Compound; Symmetry; Functional; Remark; Result
CaCu2Si; R-3m; GGA-PBEsol; -; "elastic stiffness constant C13 24.10 GPa; elastic stiffness constant C33 99.08 GPa; elastic stiffness constant C44 18.40 GPa; ν_VRH 0.272; polycrystalline longitudinal sound velocity 5.219 km/s; isotropic aggregate VS 2.919 km/s"
HfCo2Ga5; I4/mmm; GGA-PBEsol; -; "elastic stiffness constant C13 97.67 GPa; elastic stiffness constant C33 213.2 GPa; elastic stiffness constant C44 83.43 GPa; highest spin magnetic moment among all atomic sites 0.144 μB; ν_VRH 0.263; polycrystalline longitudinal sound velocity 5.007 km/s"
AgZn2AlSe4; I-42m; GGA-PBEsol; -; "elastic stiffness constant C13 54.19 GPa; elastic stiffness constant C33 82.12 GPa; elastic stiffness constant C44 32.02 GPa; ν_VRH 0.336; polycrystalline longitudinal sound velocity 4.276 km/s; isotropic aggregate VS 2.127 km/s"
ZnSiO3; R3m; vdW-DF2; -; "elastic stiffness constant C13 98.54 GPa; elastic stiffness constant C33 378.6 GPa; elastic stiffness constant C44 65.45 GPa; ν_VRH 0.361"
BaNiGe2; R-3m; GGA-PBEsol; -; "elastic stiffness constant C13 44.30 GPa; elastic stiffness constant C33 105.0 GPa; elastic stiffness constant C44 47.88 GPa; ν_VRH 0.280; polycrystalline longitudinal sound velocity 4.311 km/s; isotropic aggregate VS 2.383 km/s"
Sr3BeN2O; P4/mmm; GGA-PBEsol; -; "elastic stiffness constant C13 41.60 GPa; elastic stiffness constant C33 181.3 GPa; elastic stiffness constant C44 17.35 GPa; ν_VRH 0.306; polycrystalline longitudinal sound velocity 5.398 km/s; isotropic aggregate VS 2.854 km/s"
Mn3Fe2Pd2Ni3; P4mm; GGA-PBEsol; -; "elastic stiffness constant C13 169.9 GPa; elastic stiffness constant C33 236.5 GPa; elastic stiffness constant C44 116.4 GPa; highest spin magnetic moment among all atomic sites 3.510 μB; ν_VRH 0.319"
VPdAu; I4mm; r²SCAN; -; "elastic stiffness constant C13 148.0 GPa; elastic stiffness constant C33 246.2 GPa; elastic stiffness constant C44 79.08 GPa; ν_VRH 0.344; polycrystalline longitudinal sound velocity 4.564 km/s; isotropic aggregate VS 2.227 km/s"
Ba3Sc4O9; R-3m; GGA-PBEsol; -; "elastic stiffness constant C13 61.37 GPa; elastic stiffness constant C33 275.8 GPa; elastic stiffness constant C44 45.61 GPa; ν_VRH 0.280"
Mg2AgInSe4; I-42m; GGA-PBEsol; -; "elastic stiffness constant C13 44.06 GPa; elastic stiffness constant C33 58.07 GPa; elastic stiffness constant C44 20.28 GPa; ν_VRH 0.370"
CoAg2Cu3; P-3m1; GGA-PBEsol; -; "elastic stiffness constant C13 96.34 GPa; elastic stiffness constant C33 248.1 GPa; elastic stiffness constant C44 43.15 GPa; highest spin magnetic moment among all atomic sites 1.641 μB; ν_VRH 0.343; polycrystalline longitudinal sound velocity 4.791 km/s"
Al2SiTe; I-42d; GGA-PBEsol; -; "elastic stiffness constant C13 42.86 GPa; elastic stiffness constant C33 86.53 GPa; elastic stiffness constant C44 36.65 GPa; ν_VRH 0.281; polycrystalline longitudinal sound velocity 5.359 km/s; isotropic aggregate VS 2.959 km/s"
Nb5CrMn4; P4/mmm; GGA-PBEsol; -; "elastic stiffness constant C13 135.7 GPa; elastic stiffness constant C33 428.9 GPa; elastic stiffness constant C44 50.23 GPa; highest spin magnetic moment among all atomic sites 0.246 μB; ν_VRH 0.346; polycrystalline longitudinal sound velocity 6.241 km/s"
Mn3Fe4; I4mm; GGA-PBEsol; doubtful; "elastic stiffness constant C13 127.1 GPa; elastic stiffness constant C33 303.1 GPa; elastic stiffness constant C44 174.4 GPa; highest spin magnetic moment among all atomic sites 1.723 μB; ν_VRH 0.225; polycrystalline longitudinal sound velocity 6.717 km/s"
BaAg2; P6/mmm; GGA-PBEsol; -; "elastic stiffness constant C13 26.08 GPa; elastic stiffness constant C33 38.46 GPa; elastic stiffness constant C44 19.13 GPa; ν_VRH 0.313; polycrystalline longitudinal sound velocity 2.965 km/s; isotropic aggregate VS 1.548 km/s"
LaCo2SiP; I4mm; r²SCAN; -; "elastic stiffness constant C13 81.33 GPa; elastic stiffness constant C33 117.3 GPa; elastic stiffness constant C44 104.8 GPa; highest spin magnetic moment among all atomic sites 0.850 μB; ν_VRH 0.216; polycrystalline longitudinal sound velocity 5.698 km/s"
Sn2TeS6; P-31m; rVV10; -; "elastic stiffness constant C13 16.22 GPa; elastic stiffness constant C33 31.15 GPa; elastic stiffness constant C44 9.63 GPa; ν_VRH 0.276"
ZrTiPdIn; P4mm; GGA-PBEsol; -; "elastic stiffness constant C13 114.9 GPa; elastic stiffness constant C33 169.7 GPa; elastic stiffness constant C44 78.47 GPa; ν_VRH 0.336; polycrystalline longitudinal sound velocity 4.707 km/s; isotropic aggregate VS 2.342 km/s"
AgCu2Al; P4mm; GGA-PBEsol; -; "elastic stiffness constant C13 126.6 GPa; elastic stiffness constant C33 148.6 GPa; elastic stiffness constant C44 82.08 GPa; ν_VRH 0.383"
Fe6Co; I4/mmm; GGA-PBEsol; -; "elastic stiffness constant C13 169.1 GPa; elastic stiffness constant C33 314.5 GPa; elastic stiffness constant C44 124.0 GPa; highest spin magnetic moment among all atomic sites 2.589 μB; ν_VRH 0.300; polycrystalline longitudinal sound velocity 6.405 km/s"
Fe3PtNi3; I4mm; GGA-PBEsol; doubtful: it relaxed to a cell whose proportions differ from the given one's by over 8%; "elastic stiffness constant C13 188.6 GPa; elastic stiffness constant C33 271.8 GPa; elastic stiffness constant C44 92.31 GPa; highest spin magnetic moment among all atomic sites 2.728 μB; ν_VRH 0.345; polycrystalline longitudinal sound velocity 5.401 km/s"
Mg2Cd2Se3Te; R3m; GGA-PBEsol; -; "elastic stiffness constant C13 31.33 GPa; elastic stiffness constant C33 70.80 GPa; elastic stiffness constant C44 12.10 GPa; ν_VRH 0.358; polycrystalline longitudinal sound velocity 3.745 km/s; isotropic aggregate VS 1.763 km/s"
FePt8; I4/mmm; GGA-PBEsol; -; "elastic stiffness constant C13 232.1 GPa; elastic stiffness constant C33 365.2 GPa; elastic stiffness constant C44 121.9 GPa; highest spin magnetic moment among all atomic sites 3.285 μB; ν_VRH 0.344; polycrystalline longitudinal sound velocity 4.472 km/s"
Co4NiCu; P3m1; r²SCAN; -; "elastic stiffness constant C13 112.3 GPa; elastic stiffness constant C33 365.3 GPa; elastic stiffness constant C44 72.51 GPa; highest spin magnetic moment among all atomic sites 1.945 μB; ν_VRH 0.311; polycrystalline longitudinal sound velocity 5.998 km/s"